Formula & Functional & Remark & Gibbs adsorption energy within the harmonic approximation at 200 °C and 10 Pa [eV] & Gibbs adsorption energy within the harmonic approximation at 300 °C and 10 Pa [eV] & Gibbs adsorption energy within the harmonic approximation at 400 °C and 10 Pa [eV] \\
\hline
adsorbed SiCl₄ on Si-terminated CoSi₂(111) & r2SCAN+rVV10//rev-vdW-DF2 & the same calculation in rev-vdW-DF2 missed its lab check on binding energies & 0.76 & 0.99 & 1.21 \\